r2SCAN gives gallium monophosphide (GaP) in F-43m ([111] tensile deformation with full transverse and shear relaxation) a strain energy at 1% tensile strain of 1.1 meV per atom, a strain energy at 2.5% tensile strain of 6.6 meV per atom, a strain energy at 5% tensile strain of 25.6 meV per atom, a strain energy at 7.5% tensile strain of 55.6 meV per atom, a strain energy at 10% tensile strain of 94.4 meV per atom and a strain energy at 12.5% tensile strain of 140.0 meV per atom.
B2GP-PLYP-D3(BJ)//ωB97X-D3(BJ) predicts that the gas-phase dissociative electron attachment e⁻ + TiCp2Cl → TiCpCl + Cp⁻ (remark: not checked against measurements) has a 0 K thermochemical threshold energy of 1.98 eV.
r2SCAN with a full core hole gives an O atom (neighbours Zn at 1.97 Å (which has 4 O), Zn at 2.00 Å (4 O), Zn at 2.02 Å (5 O), In at 2.11 Å (6 O)) in a-InZnO (In:Zn = 1:3) (no defects, quench #1, broadening = 1 eV, energy calibrated to expt. ZnO peak) (remark: such values missed their lab check; a learned potential made the glass) an oxygen K-edge XAS onset (0.25 Mb cross-section threshold) of 531.97 eV, an O K-edge XAS centroid (528–548 eV) of 538.62 eV, a position of the 1st of 4 absorption peaks at the O K edge of 534.3 eV, a photon energy of O K-edge absorption peak 2 of 4 of 538.1 eV, an O K-edge XANES peak position (peak 3 of 4) of 540.8 eV and an O K-edge NEXAFS peak position (4th of 4) of 544.3 eV.
r2SCAN predicts that the tetragonal P42/nmc phase of ZrO<sub>2</sub> with 6.25% Ge on cation sites, the dopants filling neighbouring cation planes one after another, planes normal to the polar phase's c axis (Zr<sub>30</sub>Ge<sub>2</sub>O<sub>64</sub> supercell, zero stress) (remark: not checked against measurements) has a min(a<sub>pc</sub>, b<sub>pc</sub>, c<sub>pc</sub>) of 5.076 Å, a median of the three pseudocubic lattice parameters of 5.084 Å and a maximum pseudocubic lattice parameter of 5.223 Å.
RPBE//r2SCAN+rVV10 gives the reaction Al(CH3)3(g) + H* → Al(CH3)2* + CH4(g) (exchange with a surface group; the molecule's C atom bonds to the surface group's H atom, and the rest of the molecule stays on the surface) at a surface N atom on H-terminated AlN(000-1) (75% H coverage of the top-layer atoms, lateral cell area 1.00 nm²) (remark: not checked against measurements) an activation energy from the adsorbed state of 1.25 eV, an E<sub>TS</sub> − E(separated reactants) of 0.31 eV and a reverse reaction barrier relative to the adsorbed product state of 1.24 eV.
RPBE gives S at the Σ5 (001) twist GB in fcc Rh (A = 0.72 nm² per solute) (remark: only its sign in r2SCAN was checked against measurements) a Rice-Wang change in work of separation per solute atom, solute at its most stable site on either fracture surface (negative if embrittling) of -2.57 eV.
LC-ωPBE-D3(BJ)/SMD//B3LYP-D4 gives Ge–H bond cleavage by H2O in the Ge(SiH<sub>3</sub>)(OH)<sub>2</sub>–H cluster model of SiGe in aqueous solution (extra explicit H2O: 3, medium: pure water, mechanism: associative) (remark: this method missed its lab check) a Gibbs free energy of association of the separated reactants into the reactant complex at 25 °C of 12.2 kJ mol⁻¹, a G(adduct intermediate) − G(separated reactants) at 25 °C of 100.9 kJ mol⁻¹, a Gibbs energy change from the separated reactants to transition state 2 (Ge–H bond scission accompanied by hydrogen transfer) at 25 °C of 145.3 kJ mol⁻¹ and a product-complex free energy at 25 °C, referenced to the free reactants of -4.5 kJ mol⁻¹.
r2SCAN ΔSCF on r2SCAN+rVV10 geometries gives a C atom (in a molecule with no bond to the surface; bonded to N and 2 C) of intact adsorbed aniline on CH<sub>3</sub>-functionalized a-SiO<sub>2</sub> with 4.1 Si-CH<sub>3</sub> sites per nm² (areal coverage of 0.69 per square nanometer) (remark: not checked against measurements; one small patch, and a learned potential made the glass) a C 1s binding energy minus that of C attached to N and 2 C in gas-phase C₆H₅NH₂ of -1.24 eV, an initial-state part of the C 1s shift (relative to C bonded to N and 2 C in gaseous aniline) of -0.35 eV and a final-state (screening) part of the C 1s shift (relative to C bonded to N and 2 C in gaseous aniline) of -0.89 eV.
HSE06 gives (Mg, Hf)-codoped w-Al<sub>0.67</sub>Sc<sub>0.33</sub>N with Mg on 4.17% and Hf on 4.17% of cation sites (no applied stress, one SQS realization with cell contents Al<sub>28</sub>Sc<sub>16</sub>Hf<sub>2</sub>Mg<sub>2</sub>N<sub>48</sub>) (remark: the same calculation in r2SCAN+rVV10 missed its lab check) a thickness-mode electromechanical coupling coefficient kt² of 25.0 %.
ωB97M-V//r2SCAN+rVV10 predicts that SiCl<sub>4</sub> on the bare In<sub>0.5</sub>Ga<sub>0.5</sub>As(110) surface (adsorbed without dissociation, 0.69/nm²) (remark: the same calculation in r2SCAN+rVV10 missed its lab check; the alloy is an ordered stand-in; at best metastable, as a reacted form is lower in r2SCAN+rVV10) has an adsorption energy E<sub>ads</sub> (negative = exothermic) of -0.60 eV.
HSE06 on r2SCAN geometries predicts that an In atom (neighbours O at 2.10, 2.11 and 2.13 Å; nearest metal Zn at 3.08 Å; 2.24 Å from the defect) with the most spin in its sphere at an O vacancy holding one H (charge 0; as H on metal; the missing O was bonded to 1 In, 1 Ga and 2 Zn; nearest metals Ga at 1.9 Å, Zn at 2.0 Å, In at 2.2 Å, Zn at 2.7 Å and Ga at 3.5 Å) in low-density amorphous structure of InGaZnO<sub>4</sub> at 5.53 grams per cubic centimetre (remark: not checked against measurements; a learned potential made the glass; it may ionize in a larger cell; this method's Ga and In couplings were 30 to 70% too small in two measured radicals; the isotropic part lacks core polarization; this form is never the stable one in HSE06) has a ¹¹⁵In isotropic hyperfine coupling constant of 6878 MHz, a smallest-magnitude principal value of the ¹¹⁵In hyperfine tensor of 6791 MHz, a ¹¹⁵In A-tensor principal value (middle by absolute value) of 6795 MHz and a ¹¹⁵In A-tensor principal value (largest by absolute value) of 7049 MHz.
scalar-relativistic PBE0 predicts that an isolated neutral Si–Ca atom pair (lowest-energy electronic solution found, head-on encounter, energy as E<sub>CM</sub>) (remark: not checked against measurements) has a minimum interatomic separation R<sub>min</sub> in a collision at 1000 eV of 0.4326 Å and a minimum interatomic separation R<sub>min</sub> in a collision at 3000 eV of 0.273 Å.
ωB97M-V//r2SCAN+rVV10 predicts that the reaction Al* + F* + Ga(NMe2)3(g) → Al(NMe2)* + GaF(NMe2)2(g) at a top Al atom (originally bonded to 3 F and 3 O) on surface-fluorinated α-Al<sub>2</sub>O<sub>3</sub>(0001), 10.2 F nm⁻² (reconstructed surface, 1.37 nm² cell) (remark: not checked against measurements; the starting site has a lower form; the surface has many rebuilt forms, and lower ones may exist) has a ΔE of ligand uptake of -0.74 eV.
r2SCAN gives Pt on Hf's site in HfZrO4 in Pc (net spin 1 μB at charge -3 and 0 μB at charge -4) (remark: it has rearranged away from the named sites; one charge is never the lowest (negative U); one vibration describes it poorly; such values missed their lab check) an electron–phonon coupling strength (Huang–Rhys factor) in charge state -3, from the geometry of charge state -4 of 85, an effective phonon frequency ħΩ for charge state -3 in the -3/-4 configuration coordinate diagram of 13 meV, an electron–phonon coupling strength (Huang–Rhys factor) in charge state -4, from the geometry of charge state -3 of 67 and an effective phonon frequency ħΩ for charge state -4 in the -3/-4 configuration coordinate diagram of 18 meV.
B2GP-PLYP-D3(BJ)//ωB97X-D3(BJ) gives the gas-phase dissociation BH(OMe) → BH + OCH3 (remark: not checked against measurements) a BDE(0 K) of 5.20 eV.
TASK gives near-interface oxygen vacancy in a-HfO<sub>2</sub>/a-In<sub>2</sub>O<sub>3</sub> (z = 1.6 Å into a-In<sub>2</sub>O<sub>3</sub> (z = 0 at interface 2), bonding neighbors: 4 In) (remark: one site in one model; one charge is only metastable; the glass itself may hold the carrier; a nearby site is lower; a lower state of another sort isn't counted; not converged with the cell's size; a lower structure may be missing; the same calculation in HSE06 missed its lab check) a (+2/0) charge transition level above the VBM of amorphous In<sub>2</sub>O<sub>3</sub> of 2.75 eV.
r2SCAN+rVV10 predicts that the reaction Si-O + H2 → Si-H + H-O of one molecule with one Si-O bond in organosilicate glass (SiCOH) with one methyl group to three Si (modelled as Si30C10O55H30) (at one 1.62 Å bond picked for a low transition state, with the attacked Si bonded to 4 O, and the leaving O to 2 Si at an angle of 122° to the bond, at the transition state) (remark: the glass is a bond-switching model) has an imaginary frequency (rest of the glass fixed) of 1150 1/cm, a Si–O distance (attacked atom to leaving atom) of 1.84 Å, a distance from the molecule-derived attacking H to the attacked Si site of 1.68 Å, a d(H_attacking–H_transferred) of 1.04 Å and an interatomic distance between the departing O and the migrating H of 1.20 Å.
HSE06 on r2SCAN geometries predicts that a Zn atom (bonded to 4 O; 3.36 Å from the defect) at interstitial H (charge +1; as a hydroxyl; nearest metals Zn at 2.5 Å, Zn at 2.7 Å, Zn at 2.8 Å, Ga at 2.8 Å and Ga at 3.1 Å) in a-GaZnO (Ga:Zn = 1:2) (remark: such values missed their lab check; a learned potential made the glass; includes a lasting rearrangement of the glass) has a ⁶⁷Zn quadrupolar coupling constant C_Q of -22.1 MHz.
r2SCAN + dilute-defect thermodynamics with r2SCAN vibrations predicts that V<sub>Ni</sub> in Al<sub>3</sub>Ni<sub>5</sub> in Cmmm (Wyckoff multiplicity 4, point symmetry 2mm, axes chosen so that b > a) (remark: this method missed its lab check on diffusion in compounds) has a log₁₀ of the thermal-equilibrium defect concentration per lattice site at 400 °C at exact stoichiometry of -8.2, a log10 c<sub>eq</sub> (per lattice site) at 400 °C, Al-rich by 0.2 at.% of -7.7 and a log10 c<sub>eq</sub> (per lattice site) at 400 °C, Ni-rich by 0.2 at.% of -8.6.
RPBE//rev-vdW-DF2 gives the surface reaction WOF₄(ads) + SiI₃(ads) → WOF₃(ads) + SiFI₃(ads) on Si-terminated tetragonal WSi₂(112) (remark: this method puts whole depositions too far uphill) a ΔE of reaction with adsorbates at infinite separation of -0.36 eV.
HSE06-D3//r2SCAN+rVV10 predicts that W(NtBu)2(NMe2)2 adsorbed on Si0.5Ge0.5(100)-(2×1), with one Cl on each dimer atom (adsorbed without dissociation, 0.41/nm²) (remark: not checked against measurements; the gap nearly closes, so it's sensitive to the cell and method; one random arrangement of the alloy) has an adsorption energy E<sub>ads</sub> (negative = exothermic) of -0.67 eV.
r2SCAN (VASP) gives hexagonal close-packed osmium (remark: not checked against measurements) a combined area of the spin-up and spin-down Fermi surfaces of 54.3 Å⁻², a ⟨v<sub>F</sub>⟩ of 8.46 ×10⁵ m/s and a Fermi-level DOS per atom of 0.571 states/(eV atom).
RPBE-D3//r2SCAN+rVV10 predicts that NH<sub>3</sub> on a GaN(0001) slab with 75% as many Cl as top Ga atoms (coverage 0.95 per nm², reacted: its N on 1 Ga, Cl came loose from the slab, and in the surface 4 Ga-Cl bonds opened and 1 Ga-Cl bond formed) (remark: not checked against measurements; the slab has an unscreened polarization field; other products may be lower) has a reaction energy for chemisorption from the gas, with reaction at the surface (negative = exothermic) of -1.32 eV.
rev-vdW-DF2 predicts that the Sn_Co defect 4.3 Å beneath the Co/Si-terminated (100) surface of CoSi (remark: this method missed its lab check on pure metals; the clean slab may be magnetic) has a substitution energy (Sn taken from solid α-Sn, Co returned to ferromagnetic solid Co) of 4.74 eV.